{"formula": "Cu₄Al₃ (112̄0)", "sg": "#166", "case": "5.4 Å thick film", "xc": "RPBE", "E_vac − EF [eV]": 3.94}
{"formula": "AgCuAl (100)", "sg": "#107", "case": "11.0 Å thick film", "xc": "DFT-PBE", "E_vac − EF [eV]": 4.23}
{"formula": "rock-salt RbCl", "sg": "Fm-3m", "case": "(001) surface, 10.0 Å film", "xc": "MS2", "calculated Eg^dir [eV]": 5.329, "measured": "bulk RbCl (NaCl type, Fm-3m): band gap = 8.2 eV"}
{"formula": "PtAuIn₄", "sg": "#166", "xc": "MACE-MPA-0 (machine-learned potential)", "isotropic shear modulus μ (Hill approximation) [GPa]": 22.58, "Young's modulus E in the Hill approximation [GPa]": 60.74, "elastic stiffness constant C11 [GPa]": 97.01, "elastic stiffness constant C12 [GPa]": 50.75, "elastic stiffness constant C13 [GPa]": 47.46, "elastic stiffness constant C33 [GPa]": 102.5}
{"formula": "NbMo₃CN₃", "sg": "#156", "case": "neutral N monovacancy (VN) (site 1 of 3), cell size N_atoms = 32", "xc": "DFT-PBEsol", "mean radial shift ⟨Δr⟩ of the defect's first neighbours (negative if inward) [Å]": 0.017, "maximum host-atom displacement [Å]": 0.072}
{"formula": "CdMnCl₄", "sg": "#10", "xc": "DFT (LDA)", "remark": "doubtful", "average electron effective mass [mₑ]": 1.34}
{"formula": "VNiSi", "sg": "#216", "xc": "optB88-vdW", "DOS near EF (about ±0.2 eV) [states/eV per atom]": 1.354, "mean Fermi speed [10⁵ m/s]": 1.318, "spin polarization near the Fermi level [%]": 82.33, "largest local spin magnetic moment μ_spin [μ_B]": 0.797}
{"formula": "Al₃PAs₂ (100)", "sg": "#119", "case": "6.0 Å thick film", "xc": "revPBE", "remark": "doubtful: it includes the strain energy of another functional's geometry", "surface energy per unit area [J/m^2]": 0.73}